Computed values

compound, symmetry, system, method, remark, E_f [eV]
Ni3Sn4, R-3m, "neutral Sn vacancy (10-fold site), 28-atom cell, Sn-rich", rev-vdW-DF2, doubtful: it includes the strain energy of another functional's geometry, 0.8
Ti2Mo8Ge3Si3, P1, "V_Ti×, 32-atom cell, chemical potentials of the pure elements", r2SCAN meta-GGA, -, 2.3